Simulation summary

| formula | system | theory | remark | result |
|---|---|---|---|---|
| aqueous cleavage of the Si-Cl bond of Si(OSiH3)2(OH)-Cl (a cluster model of SiO2 with leftover Cl) by F⁻ | plus 3 explicit H2O, etchant conc. 1 M, proceeding associatively | r²SCAN-D4/SMD//B3LYP-D4 | this method missed its lab check | activation free energy at 25 °C (largest rise from the reactants or any earlier minimum) 21.9 kJ mol⁻¹; decadic logarithm of the Eyring–Polanyi rate per bond in s⁻¹ at 25 °C with etchant at 1 mol dm⁻³ 9.0 |
| hydrolysis of the Si-Si bond in SiH<sub>2</sub>(OH)-Si(OH)<sub>3</sub> (a cluster model of silicon) in aqueous solution | in pure water, 3 extra waters treated explicitly, associative pathway other than the most favorable one found | PBE0-D3(BJ)/SMD//B3LYP-D4 | this method missed its lab check | activation free energy at 25 °C (largest rise from the reactants or any earlier minimum) 121.1 kJ mol⁻¹ |
| aqueous reaction Ti(OH)<sub>3</sub>-OSi(OH)<sub>3</sub> + F⁻ (Ti–O cleavage, Ti silicate cluster model) | plus 3 explicit H2O, etchant conc. 1 M, route beginning with attachment of the incoming group to the metal | ωB97M-V/C-PCM//B3LYP-D4 | this method missed its lab check; the metal has fewer neighbors than in many solids, so may react far more easily than its film; the metal may hold too few waters; ωB97M-V's barriers on metals are below measured ones; forms with a further bridge, which can be much lower, were left out | activation free energy at 25 °C (largest rise from the reactants or any earlier minimum) 44.2 kJ mol⁻¹; decadic logarithm of the Eyring–Polanyi rate per bond in s⁻¹ at 25 °C with etchant at 1 mol dm⁻³ 5.0 |
| the aqueous cleavage of the Si-O bond of Si(CH3)(OH)2-OSi(OH)3 (a cluster model of a low-k organosilicate) by acid hydrolysis with H3O⁺ | 3 further explicit waters, etchant at 1 mol/L, an alternative to the lowest path found, direct path with no adduct | PBE0-D3(BJ)/SMD//B3LYP-D4 | this method missed its lab check; probably too high, as the hydronium must stay beside the bond | activation free energy at 25 °C (largest rise from the reactants or any earlier minimum) 97.8 kJ mol⁻¹ |
| the aqueous oxidation of the Si-Si bond of Si(SiH3)2(OH)-SiH3 (a cluster model of silicon) by HO2⁻ | no further explicit waters, etchant at 1 mol/L, multistep oxidation | ωB97M-V/C-PCM//B3LYP-D4 | this method missed its lab check; with so few waters the separated reactants lie too high, so the etchant seems too reactive | activation free energy at 25 °C (largest rise from the reactants or any earlier minimum) 42.6 kJ mol⁻¹; decadic logarithm of the Eyring–Polanyi rate per bond in s⁻¹ at 25 °C with etchant at 1 mol dm⁻³ 5.3 |
| aqueous-phase scission of the silicon–nitrogen bond in Si(CH<sub>3</sub>)(NH<sub>2</sub>)<sub>2</sub>-NHSiH<sub>3</sub> (a molecular model for SiCN) by H<sub>3</sub>PO<sub>4</sub> | plus 3 explicit H2O, etchant conc. 1 M, proceeding associatively | r²SCAN-D4/SMD//B3LYP-D4 | this method missed its lab check; probably overstates the barrier, as another protonated group would leave first; ωB97M-V's Si-N barriers are far below those from measured etch rates | activation free energy at 25 °C (largest rise from the reactants or any earlier minimum) 46.7 kJ mol⁻¹; decadic logarithm of the Eyring–Polanyi rate per bond in s⁻¹ at 25 °C with etchant at 1 mol dm⁻³ 4.6 |
| cleavage of the Si–Ge bond by aqueous OH⁻ in the SiHF<sub>2</sub>-GeH<sub>3</sub> cluster model of SiGe | plus 3 explicit H2O, etchant conc. 1 M, proceeding associatively | r²SCAN-D4/SMD//B3LYP-D4 | this method missed its lab check; rough, as its top isn't a saddle; ωB97M-V's barriers for Ge and SiGe are far above those from measured etch rates | activation free energy at 25 °C (largest rise from the reactants or any earlier minimum) 36.0 kJ mol⁻¹; decadic logarithm of the Eyring–Polanyi rate per bond in s⁻¹ at 25 °C with etchant at 1 mol dm⁻³ 6.5 |
| aqueous cleavage of the Si-O bond of Si(C2H5)(OH)2-OSiH3 (a cluster model of a low-k film or a silane's monolayer) by acid hydrolysis with H3O⁺ | plus 3 explicit H2O, etchant conc. 1 M, proceeding associatively | PBE0-D3(BJ)/SMD//B3LYP-D4 | this method missed its lab check; probably too high, as the hydronium must stay beside the bond | activation free energy at 25 °C (largest rise from the reactants or any earlier minimum) 91.3 kJ mol⁻¹; decadic logarithm of the Eyring–Polanyi rate per bond in s⁻¹ at 25 °C with etchant at 1 mol dm⁻³ -3.2 |
| aqueous cleavage of the Si-O bond of Si(OSi(OH)3)(OH)2-OSi(OH)3 (a cluster model of SiO2) by HF with H3O⁺ | 3 additional explicit water molecules, 1 M preassociated etchant, associative pathway | r²SCAN-D4/SMD//B3LYP-D4 | this method missed its lab check | activation free energy at 25 °C (largest rise from the reactants or any earlier minimum) 47.1 kJ mol⁻¹; lg(k/s⁻¹) per bond from Eyring theory at 25 °C and c(preassociated etchant) = 1 mol/L 4.5 |
| aqueous cleavage of the Si-Si bond of SiF-Si at a corner of a ten-atom cage cut from silicon and capped with H, as on a (111) face (a cluster model of silicon) by water | model with 3 extra explicit waters, reacting associatively in pure water | r²SCAN-D4/SMD//B3LYP-D4 | this method missed its lab check; a lower path may exist | activation free energy at 25 °C (largest rise from the reactants or any earlier minimum) 101.9 kJ mol⁻¹; log₁₀(k<sub>TST</sub>/s⁻¹) per bond (pure H₂O, 25 °C) -5.1 |
| reaction in water of the OH⁻ anion with the silicon nitride model compound Si(NH<sub>2</sub>)<sub>3</sub>-NHSiH<sub>3</sub> to break the Si–N bond | 1 M etchant, 3 more waters treated explicitly, associative channel, distinct from the lowest-lying path found | PBE0-D3(BJ)/SMD//B3LYP-D4 | this method missed its lab check; ωB97M-V's Si-N barriers are far below those from measured etch rates | activation free energy at 25 °C (largest rise from the reactants or any earlier minimum) 68.3 kJ mol⁻¹ |
| Si–Si bond-breaking reaction between HF<sub>2</sub>⁻ and Si(GeH<sub>3</sub>)<sub>2</sub>(OH)-SiH<sub>3</sub>, a cluster model for SiGe, in water | plus 3 explicit H2O, etchant conc. 1 M, proceeding associatively | LC-ωPBE-D3(BJ)/SMD//B3LYP-D4 | this method missed its lab check | activation free energy at 25 °C (largest rise from the reactants or any earlier minimum) 96.7 kJ mol⁻¹; decadic logarithm of the Eyring–Polanyi rate per bond in s⁻¹ at 25 °C with etchant at 1 mol dm⁻³ -4.2 |
| Ge-Sn oxidation reaction of Ge(OH)<sub>3</sub>-SnH<sub>3</sub> (a molecular model of GeSn) with aqueous peroxyacetic acid | 1 M etchant, +3 explicit H2O, multi-step oxidation | ωB97M-V/C-PCM//B3LYP-D4 | this method missed its lab check; B3LYP-D4 and ωB97M-V disagree, so the saddle may be misplaced | activation free energy at 25 °C (largest rise from the reactants or any earlier minimum) 89.4 kJ mol⁻¹; decadic logarithm of the Eyring–Polanyi rate per bond in s⁻¹ at 25 °C with etchant at 1 mol dm⁻³ -2.9 |
| the aqueous cleavage of the Ge-H bond of GeH(GeH3)(OH)-H (a cluster model of germanium) by HF | 3 further explicit waters, etchant at 1 mol/L, direct path with no adduct | PBE0-D3(BJ)/SMD//B3LYP-D4 | this method missed its lab check; ωB97M-V's barriers for Ge and SiGe are far above those from measured etch rates | activation free energy at 25 °C (largest rise from the reactants or any earlier minimum) 116.6 kJ mol⁻¹; decadic logarithm of the Eyring–Polanyi rate per bond in s⁻¹ at 25 °C with etchant at 1 mol dm⁻³ -7.6 |
| aqueous cleavage of the Ge-N bond of Ge(OH)3-NHGeH3 (a cluster model of germanium oxynitride) by HF2⁻ | plus 3 explicit H2O, etchant conc. 1 M, proceeding associatively | ωB97M-V/C-PCM//B3LYP-D4 | this method missed its lab check | activation free energy at 25 °C (largest rise from the reactants or any earlier minimum) 34.7 kJ mol⁻¹; decadic logarithm of the Eyring–Polanyi rate per bond in s⁻¹ at 25 °C with etchant at 1 mol dm⁻³ 6.7 |
| rupture of the Si–O bond of Si(SiH<sub>3</sub>)<sub>3</sub>-OH, a molecular model of silicon, by H<sub>3</sub>PO<sub>4</sub> in aqueous medium | direct reaction in 1 M etchant without forming an adduct, 3 extra explicit solvent waters | ωB97M-V/C-PCM//B3LYP-D4 | this method missed its lab check | activation free energy at 25 °C (largest rise from the reactants or any earlier minimum) 62.6 kJ mol⁻¹; decadic logarithm of the Eyring–Polanyi rate per bond in s⁻¹ at 25 °C with etchant at 1 mol dm⁻³ 1.8 |